First-principles data

At the r2SCAN+U level, cubic Co4Ag3YO12 (space group Im-3) shows a conduction-band effective mass of 2.30 m0.

At the DFT (r2SCAN) level, hexagonal SnTi4N2Se (space group P-6m2) shows an E_f of -1.35 eV/atom.

According to r2SCAN+rVV10, monoclinic NpTb2Rb2S6 (space group C2/m) has a b-axis hole effective mass of 3.0 m0 and a hole mass along the a-axis of 8.2 m0.

At the DFT (r2SCAN) level, trigonal In2Zn2Au4Ba3 (space group P-3m1) shows an imaginary part of the interband dielectric function at 0.5 eV of 82, an imaginary part of the interband dielectric function at 0.75 eV of 33, an imaginary part of the interband dielectric function at 1 eV of 25, an imaginary part of the interband dielectric function at 1.25 eV of 19, an imaginary part of the interband dielectric function at 1.5 eV of 16 and an imaginary part of the interband dielectric function at 2 eV of 12.

According to r2SCAN+U, Mg14ZnMnO16 (space group Pmmm) has an a-axis electron effective mass of 0.37 m0, an electron effective mass m_e* along the b direction of 0.37 m0 and a c-axis electron effective mass of 0.39 m0.

At the DFT (r2SCAN) level, orthorhombic Cr2VC (space group Cmcm) shows a magnitude of the Cr quadrupole coupling constant of 6.10 MHz, a highest Cr NQR frequency of 3.35 MHz, a C-site V_zz of 0.71 ×10²¹ V/m² and an asymmetry parameter η of the C EFG tensor of 0.37.

At the DFT (r2SCAN) level, monoclinic Ga2In6Ca (space group C2/m) shows a DOS(E_F) of 0.37 per eV per atom.

According to DFT (r2SCAN), tetragonal ordered NiSe0.5S0.5 (space group I-42d) has a Ni magnetic moment of 0.21 Bohr magnetons and a Se magnetic moment of 0.04 Bohr magnetons.